Calculated properties

Task: estimate the B2GP-PLYP-D3(BJ)//ωB97X-D3(BJ) result for the gas-phase dissociation Ga(CH2Ph)Cl2 → GaCl2 + CH2Ph (remark: not checked against measurements; spin-contaminated).
Answer: bond dissociation energy at 0 K 2.84 eV

Task: estimate the ωB97M-V/SMD//B3LYP-D4 result for H3PO4-assisted hydrolysis of the Si–O bond in the SiO2 cluster model SiF3-OSi(OH)3 in aqueous solution (3 further explicit waters, etchant at 1 mol/L, associative path) (remark: this method missed its lab check; no saddle was found, so a constrained structure stands in for it).
Answer: electronic energy change from the separated reactants to the first transition state (forming the Si-O bond) -45.3 kJ mol⁻¹

Q: What does PBEsol give for the Ni adatom on Ni/Si-terminated L12 Ni3Si(111) (ideal cut) (remark: not checked against measurements; uses lower magnetic states in which it wasn't relaxed)?
A: The effective formation energy (stoichiometric bulk reference, 300 °C) is 1.32 eV.

Task: estimate the rev-vdW-DF2 result for the band of the Si-H stretch of SiH bonded to three Si (3 modes per cell) at the reacting site before the step SiHCl3(g) → SiCl3* + H* (at two bonded surface atoms (bare Si and bare Si)) on H-terminated Si(110) (apart from the reaction site) (1.3 nm² cell).
Answer: mean harmonic wavenumber weighted by IR intensity 2061 cm^-1

Q: What does RPBE//rev-vdW-DF2 give for Cl atom transfer from adsorbed SiCl2F to the Si-terminated (112) surface of tetragonal WSi2, leaving SiClF* (remark: not checked against measurements)?
A: The ΔrE for separately adsorbed species is -0.14 eV.

Task: estimate the rev-vdW-DF2//r²SCAN+rVV10 result for a neutral C atom on As's site in bare GaAs(001)-c(4×4)α (1.28 nm² cell) (remark: r2SCAN+rVV10 missed its lab check; may include the trapping of the dopant's carrier).
Answer: segregation energy from the eighth atomic layer to the top atomic layer (negative if favourable) 0.60 eV, segregation energy from the eighth atomic layer to the second atomic layer (a fourfold site) (negative if favourable) -0.07 eV, segregation energy from the eighth atomic layer to the second atomic layer (a fourfold site next to two anions) (negative if favourable) 0.32 eV, segregation energy from the eighth atomic layer to the second atomic layer (a threefold site) (negative if favourable) 0.72 eV, segregation energy from the eighth atomic layer to the second atomic layer (a threefold site next to one anion) (negative if favourable) 0.43 eV and segregation energy from the eighth atomic layer to the fourth atomic layer (negative if favourable) -0.27 eV

Q: What does r²SCAN give for an O atom (bonded to 2 In and 1 Ga; 2.40 Å from the defect) at interstitial H (charge -1; as H on metal; nearest metals Ga at 1.6 Å, Ga at 2.5 Å, In at 2.7 Å, Ga at 3.2 Å and Ga at 3.8 Å) in amorphous InGaZnO4 of low density (5.24 g/cm³) (remark: such values missed their lab check; a learned potential made the glass; usually not the lowest form at this charge)?
A: The ¹⁷O C_Q is 4.54 MHz and the asymmetry parameter of the nuclear quadrupole interaction is 0.55.

Q: What does ωB97X-D3(BJ) give for gaseous BrF2⁺ (singlet, cation of: bromine difluoride)?
A: The center–ligand internuclear distance R(Br–F) is 1.676 Å and the θ_F-Br-F is 99 degrees.

Task: estimate the r²SCAN result for an O atom (bonded to 3 In and 1 Ga; 3.84 Å from the defect) at interstitial H (charge -1; as a hydroxyl; nearest metals In at 2.6 Å, In at 2.6 Å, In at 2.6 Å, In at 2.7 Å and In at 3.4 Å) in amorphous mixed oxide of indium, gallium and zinc in the atomic proportions 10:1:1 (remark: not checked against measurements; a learned potential made the glass; it may ionize in a larger cell; metals trap two of the electrons, and in HSE06 such forms are almost never as stable as charge +1; without the cell's charged background, about 0.2 eV higher per unit of positive charge; with the core hole its sign may differ).
Answer: initial-state O 1s core-level binding energy shift relative to the O average in the defect-free film 0.61 eV and initial-state oxygen 1s core-electron binding energy minus that of the same atom without the defect -0.07 eV

Q: What does r²SCAN ΔSCF on r²SCAN+rVV10 geometries give for a Cl atom (bonded to Al; accepting an H bond from O) of intact adsorbed AlMe2Cl on HfO2 (amorphous, 6.7 surface OH per nm²) (coverage 0.84 per nm²) (remark: not checked against measurements; one small patch, and a learned potential made the glass)?
A: The core-level Cl 2p3/2 binding-energy shift (relative to Cl bonded to Al in gaseous AlMe2Cl) is -2.20 eV, the initial-state part of the Cl 2p3/2 shift (relative to Cl bonded to Al in gaseous AlMe2Cl) is -0.97 eV and the final-state (screening) part of the Cl 2p3/2 shift (relative to Cl bonded to Al in gaseous AlMe2Cl) is -1.23 eV.

Q: What does r²SCAN-D4//ωB97X-D3(BJ) give for gaseous Nb(OEt)2 (name: diethoxoniobium) (remark: not checked against measurements)?
A: The vertical ionization potential is 6.92 eV, the adiabatic IP is 6.45 eV, the vertical electron affinity (VEA) is 0.21 eV, the AEA is 0.25 eV and the vertical electron detachment energy of the anion is 0.25 eV.

Q: What does TASK on r²SCAN geometries give for Ge (Fd-3m) doped with 0.463 at.% substitutional Bi (2.0×10²⁰ cm⁻³) (periodic array of neutral dopants, at the undoped r2SCAN lattice, no spin-orbit coupling, conduction band edge taken at L) (remark: the same calculation in HSE06 missed its lab check; the sampled k-points may miss some valleys)?
A: The Fermi energy measured from the top of the valence band is 0.948 eV, the absorption-edge blueshift is 0.263 eV, the m*e,opt is 0.147 m_e and the unscreened plasma frequency is 1.38 eV.

Task: estimate the BEEF-vdW on rescaled rev-vdW-DF2 geometries result for oxygen replacing one host atom in the outermost plane of the copper (110) surface (O relaxes off the site) (remark: the same calculation in rev-vdW-DF2 missed its lab check on pure metals; metastable, as the impurity lies lower away from the site).
Answer: ΔE for host + H2O(g) → host with O replacing one Cu + H2(g) + Cu(s) 1.26 eV and segregation energy relative to the equivalent site 3.7 Å below the surface (negative if this site is favored) -1.28 eV

Task: estimate the r²SCAN result for an O atom (bonded to 2 In and 1 Ga; 2.97 Å from the defect) at interstitial H (charge -1; as H on metal; nearest metals Ga at 1.6 Å, In at 2.1 Å, Ga at 2.9 Å, Ga at 3.3 Å and Ga at 3.7 Å) in amorphous mixed oxide of indium, gallium and zinc in the atomic proportions 2:1:1 (remark: such values missed their lab check; a learned potential made the glass; usually not the lowest form at this charge; includes a lasting rearrangement of the glass).
Answer: ¹⁷O C_Q 4.71 MHz and asymmetry parameter of the nuclear quadrupole interaction 0.80

Q: What does CCSD(T)//ωB97X-D3(BJ) give for gas-phase AsOBr2 fragmenting into AsBr2 and atomic oxygen (remark: not checked against measurements)?
A: The bond dissociation energy at 0 K is 3.37 eV.

Q: What does B2GP-PLYP-D3(BJ)//ωB97X-D3(BJ) give for the gas-phase dissociative electron attachment e⁻ + GaMe(OtBu) → GaMe + OtBu⁻ (remark: not checked against measurements)?
A: The thermochemical threshold at 0 K is 0.69 eV.

Task: estimate the LAK + Landauer transport result for the asymmetric 50.1° grain boundary (2 -3 0)/(-2 8 -7) (Σ39) in fcc Al (remark: the same calculation in r2SCAN missed its lab check; a lower structure may exist).
Answer: AR 0.432 fΩ m², mean electron reflection probability for incidence from the (2 -3 0) grain 36.6 %, mean electron reflection probability for incidence from the (-2 8 -7) grain 37.0 % and areal Landauer conductance 0.8507 ×10¹⁵ S/m²

Task: estimate the harmonic transition-state theory on rev-vdW-DF2 result for CH2CHCHCH2O(ads) → CH2CHCHCH2(ads) + O(ads) on the Ru(10-15) surface (remark: this method missed its lab check on barriers).
Answer: 200 °C forward rate constant, log10(k/s⁻¹) 5.1, 300 °C forward rate constant, log10(k/s⁻¹) 6.6, 400 °C forward rate constant, log10(k/s⁻¹) 7.7 and log10(k_rev/s⁻¹) at 300 °C, per site at unit coverages -4.8

Q: What does scalar-relativistic r²SCAN give for a two-atom system of uncharged Rb and Sn in free space (lowest electronic state found)?
A: The highest occupied orbital eigenvalue εH at 1.3 Å is -3.01 eV, the highest occupied orbital eigenvalue εH at 1.4 Å is -2.96 eV, the highest occupied orbital eigenvalue εH at 1.5 Å is -2.92 eV, the highest occupied orbital eigenvalue εH at 1.6 Å is -2.89 eV, the highest occupied orbital eigenvalue εH at 1.8 Å is -2.81 eV and the highest occupied orbital eigenvalue εH at 2 Å is -2.73 eV.

Task: estimate the transition-state theory on rev-vdW-DF2//r²SCAN+rVV10 result for the reaction SiMe3(NMe2) → SiMe3* + NMe2* (SiMe3(NMe2) = (dimethylamino)trimethylsilane) on bare WC(0001), ending in W (0.88 nm² cell, gas at 10 Pa) (remark: this method missed its lab check on sticking probabilities; a higher saddle may lie on the way; a lower, reacted state exists; an unconfirmed saddle; with estimated vibrations).
Answer: log10[k(250 °C)/s⁻¹] for the adsorbed precursor state reacting 5.6

Q: What does RPBE on r²SCAN+rVV10 geometries give for one Ir atom on free-standing monolayer 1H-MoTe2 with two Te vacancies, one in each face and as close as they can be (remark: not checked against measurements; leaving the opening costs more)?
A: The penetration barrier through the sheet from the landing site is 0.18 eV.

Task: estimate the ωB97M-V/SMD//B3LYP-D4 result for the aqueous cleavage of the Si-Ge bond of Si(GeH3)3-GeH3 (a cluster model of SiGe) by F⁻ (3 further explicit waters, etchant at 1 mol/L, associative path) (remark: this method missed its lab check; no saddle was found, so a constrained structure stands in for it).
Answer: electronic energy of the silicon–germanium bond cleavage transition state (TS2) referenced to the infinitely separated reactants 33.6 kJ mol⁻¹

Task: estimate the HSE06 result for intermetallic YRuGa3 (Pm-3m) (r2SCAN structure).
Answer: ρ₀ × λ, isotropic constant electron mean free path 22.6 ×10⁻¹⁶ Ω m²

Task: estimate the PBE0-D3(BJ)//ωB97X-D3(BJ) result for the gas-phase reaction e + ScO(OH) → OH⁺ + ScO + 2e (remark: not checked against measurements).
Answer: thermochemical threshold at 0 K 17.55 eV

Q: What does harmonic transition-state theory on RPBE//rev-vdW-DF2 give for the reaction Ta((CH3)3CNH)(NH3)* → Ta((CH3)3CNH2)(NH2)* on N-terminated ε-TaN(10-11)?
A: The 200 °C forward rate constant, log10(k/s⁻¹) is 6.7, the 300 °C forward rate constant, log10(k/s⁻¹) is 7.7, the 400 °C forward rate constant, log10(k/s⁻¹) is 8.5 and the decadic logarithm of the backward rate coefficient in s⁻¹ at 300 °C is 4.4.

Q: What does r²SCAN+rVV10 with PBEsol's Born charges and ε∞ give for perovskite CaTiO3 ((001) film at -2% biaxial strain, space group Pm, pseudocubic axes a ≤ b, single domain at 0 K and fixed strain) (remark: this method missed its lab check; seems to include a switch that may be irreversible; the cell is polar, so this may be a frozen ferroelectric's response; r2SCAN+rVV10 missed a lab check of how strain shifts anatase's soft mode; r2SCAN+rVV10 overestimates undoped CaTiO3's permittivity)?
A: The change in out-of-plane polarization from 0 to 1 MV/cm, for the softer sign of the field is 47.08 μC cm⁻² and the volumetric energy storage density (ESD) at 1 MV/cm across the film thickness in the softer bias polarity is 2.49 J/cm³.

Task: estimate the CCSD(T)//ωB97X-D3(BJ) result for the gas-phase reaction e + ReS → S⁺ + Re + 2e (remark: not checked against measurements; a ground state's spin is unsure).
Answer: thermochemical threshold at 0 K 13.83 eV

Task: estimate the rev-vdW-DF2 on r²SCAN+rVV10 geometries result for the reaction B-O + NH3 → B-NH2 + H-O of one molecule with one B-O bond in borophosphosilicate glass with three B and two P to 14 Si (modelled as Si28B6P4O75) (mean over 3 typical bonds) (remark: barely checked against measurements; the glass is a bond-switching model; probably about 0.2 eV too low, to judge by coupled cluster on molecules; at some sites it includes the molecule's move from another atom, where it may react more easily).
Answer: activation barrier ΔE‡ referenced to the molecule's most stable precursor state at the bond 1.67 eV

Q: What does ωB97X-D3(BJ) give for gaseous SbOCl⁺ (doublet, cation of: chlorooxoantimony)?
A: The R_Sb–O is 1.910 Å, the R_Sb–Cl is 2.232 Å and the Cl–Sb–O interatomic angle is 93 degrees.

Task: estimate the r²SCAN + dilute-defect thermodynamics result for the point defect v(Al) in intermetallic PtAl (P2_13) (remark: not checked against measurements).
Answer: effective defect formation energy in the stoichiometric compound at low temperature 1.66 eV

Task: estimate the harmonic transition-state theory on rev-vdW-DF2 result for N(CH3)3(ads) → CH3N(CH2)CH3(ads) + H(ads) on the Mo(110) surface (remark: this method missed its lab check on barriers).
Answer: 200 °C forward rate constant, log10(k/s⁻¹) 7.9, 300 °C forward rate constant, log10(k/s⁻¹) 8.7, 400 °C forward rate constant, log10(k/s⁻¹) 9.3, log10(k_rev/s⁻¹) at 300 °C, per site at unit coverages 1.3 and log10 of the reactive sticking coefficient at 300 °C 0.0

Task: estimate the DD-RSH-CAM result for Al on As's site in monoclinic As2Se3 (P21/c) (on the 4e site with 3 Se neighbours at a mean 2.42 Å) (remark: a further charge may be stable; a charge may not be stable; a lower state may be missing).
Answer: lower end of the stable charge-state range -2 e